{"formula": "TiNbAl4 intermetallic", "sg": "Amm2, no. 38", "xc": "DFT (r2SCAN)", "density [g/cm³]": 4.348, "mean distance to the nearest neighbour [Å]": 2.713, "lattice constant a [Å]": 3.964, "lattice constant b [Å]": 3.916, "lattice constant c [Å]": 12.24, "mean distance from the Nb site to its 12 nearest neighbours [Å]": 2.842}
{"formula": "iron cobalt boride FeCoB2", "sg": "Pmn2_1, no. 31", "case": "-0.75% isotropic strain within the (010) plane", "xc": "DFT (PBEsol)", "longest distance from Co to its first shell of neighbours [Å]": 2.110, "strain normal to the (010) plane [%]": 0.938}